Computed values

PbS$_6$SnTi$_2$ (P4/mmm)
functional: PBE
formation energy: -0.8 eV/atom

cubic perovskite AlLaO$_3$
functional: LDA
formation energy: -3.7 eV/atom
observed: La2Al2O6 (R-3c): formation enthalpy -3588 kJ/mol, or -3.7185 eV/atom (298 K)

As$_2$In$_3$P (Imm2)
functional: PBEsol+D3(BJ)
formation energy: -0.2 eV/atom

Ba$_2$CaO$_9$Ti$_3$ (P4/mmm)
functional: PBE
formation energy: -3.1 eV/atom

Fe8CuNi3 (P-3m1)
functional: PBEsol
formation energy: 0.1 eV/atom

Co$_7$Cu (P4/mmm)
functional: PBEsol
formation energy: 0.1 eV/atom

Mg4ZrGeO8 (C2/m)
functional: PBEsol
formation energy: -2.7 eV/atom

AlN$_3$ScY (P3m1)
functional: r2SCAN
remark: doubtful: it includes the strain energy of another functional's geometry
formation energy: -1.7 eV/atom

high-temperature BaGeO$_3$
functional: PBEsol
formation energy: -2.4 eV/atom

Lu3C2I (P-3m1)
functional: PBE
formation energy: -0.7 eV/atom

TaVO5 (I4mm)
functional: WC
formation energy: -2.5 eV/atom

Ca$_5$OS$_4$ (I4/mmm)
functional: PBE+D3
formation energy: -2.3 eV/atom

Ge5Se4Te (C2/m)
functional: LDA
formation energy: -0.2 eV/atom

In2PBr (Ima2)
functional: PBEsol
formation energy: -0.2 eV/atom

Ir2NiAgAl4 (Cmmm)
functional: PBEsol
formation energy: -0.6 eV/atom

Pb$_2$SeTe (Pmc2$_1$)
functional: SevenNet-0 (machine-learned potential)
formation energy: -0.5 eV/atom